Computed values

r2SCAN+rVV10 gives Fm-3m KCl(100) on Pm-3m SrTiO3(100) a work of separation (WoS) of 0.380 J/m², a minimum distance across the interface d_min of 2.67 angstrom and an interfacial dipole energy of -0.441 eV.

r2SCAN+rVV10 with HSE06 band edges predicts that Fm-3m CaF2(111) on I4/mmm K2MgH4(001) has a valence-band edge of CaF2 above that of K2MgH4 of -5.06 eV and a conduction-band edge of CaF2 above that of K2MgH4 of -0.168 eV.

r2SCAN+rVV10 predicts that cubic ScS(100) on fcc Cu(111), lattice match 4 has a work of separation (WoS) of 1.60 J/m², a minimum distance across the interface d_min of 2.56 angstrom and an interfacial contact potential of -2.16 eV.

r2SCAN+rVV10 gives P42/mnm RuO2(100) on P42/n Zr3Ge(110) a work of separation (WoS) of 8.78 J/m², a minimum distance across the interface d_min of 2.00 angstrom and an interfacial contact potential of 2.02 eV.